First-principles data

## monoclinic Ga3InN3As (Cm, No. 8), biaxial ε_∥ = +3%, (010) plane
HISS results
calculated band gap: 0.00 eV

## trigonal Nb3HfSi2C6 (P3m1, No. 156)
WC results
calculated band gap: 0.00 eV

## V2AuC (R3m)
PBEsol results
resistivity times mean free path, ρλ (mean over directions): 12.02 10⁻¹⁶ Ω m²
resistivity times mean free path, ρλ (in the basal plane): 10.43 10⁻¹⁶ Ω m²
resistivity times mean free path, ρλ (along c): 17.30 10⁻¹⁶ Ω m²
Poisson's ratio (Hill average): 0.306
longitudinal speed of sound in a polycrystal: 5.629 km/s
transverse speed of sound in a polycrystal: 2.978 km/s

## tetragonal AlAgZr2 (P4/mmm, No. 123), +1.5% uniaxial strain parallel to [110]
HSE06 results
remark: doubtful: the average over energy may be far from the value at the Fermi level itself, and can even change the other way
density of states within about 0.2 eV of the Fermi level: 0.603 states/eV per atom

## tetragonal AlScMg2 (P4/mmm, No. 123)
rVV10 results
volume: 20.5 Å³/atom

## Ba2Te2SeS (P1)
HISS results
remark: doubtful: the k-mesh, or the interpolation on it, may be too coarse
calculated band gap: 1.35 eV

## rhombohedral NiSrGe2 (R-3m, No. 166)
PBEsol results
phonon-limited resistivity at 300 K: 16.8 μΩ cm

## monoclinic ThCdRb2Se4 (P2/m, No. 10)
r2SCAN results
remark: without LO-TO splitting
top optical phonon: 177 cm-1

## rhombohedral Zn2CdMgTe4 (R3m, No. 160)
r2SCAN results
hole mass (harmonic mean over directions): 0.319 m_e

## CuZnGa (P-62m)
r2SCAN results
resistivity from phonons at 300 K (in the basal plane): 12.13 μΩ cm
resistivity from phonons at 300 K (along c): 11.11 μΩ cm
electron-phonon coupling constant λ: 0.514
electrons' mean free path at 300 K: 11.82 nm

## monoclinic magnesium metastannate (P2_1/m, No. 11), -1.6% uniaxial strain parallel to [010]
PET-OMat-S (machine-learned potential) results
remark: without LO-TO splitting
top optical phonon: 682 cm-1

## tetragonal GaAl2Zr (P4/mmm, No. 123)
RPA@r2SCAN results
energy of formation: -0.50 eV/atom

## tetragonal AgZnCaSi2 (I-4m2, No. 119)
PBEsol results
resistivity times mean free path, ρλ (in the basal plane): 18.54 10⁻¹⁶ Ω m²
resistivity times mean free path, ρλ (along c): 20.63 10⁻¹⁶ Ω m²
Poisson's ratio (Hill average): 0.253
longitudinal speed of sound in a polycrystal: 5.507 km/s
transverse speed of sound in a polycrystal: 3.168 km/s
elastic Debye temperature: 400.2 K

## tetragonal In2ZnLa3 (P4/mmm, No. 123), biaxial ε_∥ = +2.25%, (001) plane
r2SCAN results
lowest optical phonon at the zone centre (negative if imaginary): 57.85 cm⁻¹

## orthorhombic PdRb2F3Cl (Amm2, No. 38), strained +6.75% in shear between [001] and [010]
SevenNet-l3i5 (machine-learned potential) results
lowest optical phonon at the zone centre (negative if imaginary): 51.18 cm⁻¹

## tetragonal Au2SrBa (P4/mmm, No. 123)
PBEsol results
bulk modulus: 42 GPa

## cubic Sn8IrZn3 (Pm-3m, No. 221)
HSE06 results
density of states within about 0.4 eV of the Fermi level: 0.461 states/eV per atom

## monoclinic ZnHg2CdTe3S (Cm, No. 8)
HSE06 results
calculated band gap: 0.70 eV

## L12 Co3Ta (Pm-3m, No. 221), biaxial ε_∥ = +1.6%, (111) plane
PET-MAD-S 1.6 (machine-learned potential) results
remark: without LO-TO splitting
top optical phonon: 259 cm-1

## cubic SnInSb (F-43m, No. 216)
PBEsol results
energy of formation: 0.17 eV/atom

## chalcopyrite magnesium silicon phosphide, +2% axial strain along [110] at fixed cross-section
AM05 results
energy relative to the unstrained cell: 3.166 meV/atom
uniaxial stress, positive in tension: 2.360 GPa

## VRuIrGa (F-43m), at 1.5 GPa
HSE06 results
calculated band gap: 0.00 eV

## monoclinic Y2SeS2 (C2/c, No. 15)
LDA results
volume: 25.3 Å³/atom

## tetragonal RhTa (P4/mmm, No. 123)
MACE-MPA-0 (machine-learned potential) results
volume: 15.9 Å³/atom